DFT results

| crystal | symmetry | system | theory | remark | result |
|---|---|---|---|---|---|
| the gas-phase dissociative electron attachment e⁻ + SeBr4 → SeBr3⁻ + Br | - | - | B2GP-PLYP-D3(BJ)//ωB97X-D3(BJ) | not checked against measurements | thermodynamic threshold (T = 0 K) -2.66 eV |
| CF3CHFCHF⁺ formation from gas-phase CF3CHFCHF2 (e⁻ + CF3CHFCHF2 → CF3CHFCHF⁺ + F + 2e⁻) | - | parent molecule: 1,1,1,2,3,3-hexafluoropropane | PBE0-D3(BJ)//ωB97X-D3(BJ) | - | thermodynamic threshold (T = 0 K) 13.83 eV |
| Al8Cu4Y | I4/mmm | structure optimized with r2SCAN | HSE | - | product of bulk resistivity and electron mean free path for current along a, with constant mean free path 17.7 ×10⁻¹⁶ Ω m²; ρ₀λ product along c (constant mean free path approximation) 18.2 ×10⁻¹⁶ Ω m²; ρλ product (constant mean free path, from the direction-averaged conductivity) 17.9 ×10⁻¹⁶ Ω m² |
| Si0.5Ge0.5(100)-(2×1), with one H on each dimer atom | - | reaction BuSH → SBu* + H* (by S-H scission, opening one of the surface's Si-Ge bonds; BuSH = butanethiol), 1.22 nm² cell | r²SCAN+rVV10 | one random arrangement of the alloy | d_H-Ge (new bond, product state) 1.53 Å; d_S-Si (new bond, product state) 2.14 Å |
| reaction Co(tmeda)Cl2* → CoCl2* + tmeda* on Co/Si-terminated CoSi(100) | - | tmeda: tetramethylethylenediamine | harmonic transition-state theory on rev-vdW-DF2 | this method missed its lab check on barriers; no saddle, and the path may rise further | log10 of the rate constant of the forward reaction in s⁻¹ at 200 °C 12.3; log10 of the rate constant of the forward reaction in s⁻¹ at 300 °C 12.5; log10 of the rate constant of the forward reaction in s⁻¹ at 400 °C 12.6; log10(k_rev/s⁻¹) at 300 °C, per site at unit coverages 10.5; log10 of the reactive sticking coefficient at 300 °C 0.0 |
| isolated Cu adatom at an Ni-alloyed A-type step edge on Cu(111) (Ni in alternate edge sites) | - | - | RPBE | the same calculation in r2SCAN+rVV10 missed its lab check on metal adatoms; the added element's arrangement is assumed | adsorption energy at the step foot, relative to the free atom (negative = bound) -2.888 eV |
| the reaction O2* → 2 O* on Si-terminated IrSi(011) (axes b < a < c) | - | - | RPBE//rev-vdW-DF2 | not checked against measurements | surface reaction energy ΔE, each adsorbate in its own cell -2.13 eV |
| Mo(110) surface with a 1/2 ML (2×1) oxygen overlayer in threefold sites | - | Si atom (in C6H16NSi; bonded to 2 H and N, and to O of the surface) of reacted SiH3(NiPr2) (split into C6H16NSi (on O) and H (on Mo)), adsorbed at an areal density of 0.89/nm² | PBEsol ΔSCF on r²SCAN+rVV10 geometries | its lab check passed, but had no case like this; other products may be lower | EB(Si 2p3/2) (EF = 0, calibrated to one experimental line) 101.17 eV |
| Hf0.5Zr0.5O2 with niobium on 12.5% of its cation sites and charge-compensating vacancies on 3.12% of its cation sites, in the polar orthorhombic Pca2_1 phase | - | relaxed lattice parameters and positions (zero stress), one Zr14Hf13Nb4O64 SQS, no configurational averaging | DFT-LDA | not checked against measurements | arithmetic mean of the Voigt and Reuss bulk moduli 210 GPa; Hill average of the shear modulus, μH 106 GPa |
| N diffusion into the Ni/Si-terminated NiSi(111) surface | - | axes b < a < c, the most weakly bound atom of an adsorbed layer of 10.4 N atoms/nm² (8 per cell), with the others left on the surface, from its most stable site up to 2.15 Å deep to that 2.15 to 4.3 Å deep | r²SCAN+rVV10 + harmonic transition-state theory on rescaled rev-vdW-DF2 geometries and vibrations | not checked against measurements; a whole plane shifted sideways, so it may depend on the slab's size; metastable, as a structure with a displaced host atom lies lower | base-10 logarithm of the rate constant in s⁻¹ at 200 °C -8.5; base-10 logarithm of the rate constant in s⁻¹ at 300 °C -4.7; base-10 logarithm of the rate constant in s⁻¹ at 400 °C -2.1 |
| (Ga, Cl) co-doped anatase TiO2 (1 Ga_Ti + 1 Cl_O in 8 f.u.) | - | lowest-energy config. found, stress σ = 0, s.g. P1, ideal anatase axes a ≤ b | GGA-PBEsol | not checked against measurements; includes local shifts around the defects | average polar shift of Ti in the a direction 0.015 Å; mean Ti polar displacement ⟨ub⟩ 0.169 Å; average c-axis polar displacement of titanium atoms 0.021 Å; ionic polarization calculated from formal charges 17.5 μC/cm² |
| STa6 | P-1 | geometry optimized at the r²SCAN level, axis convention a < c < b | GGA-PBEsol | - | ρλ product (constant mean free path, from the direction-averaged conductivity) 28.6 ×10⁻¹⁶ Ω m² |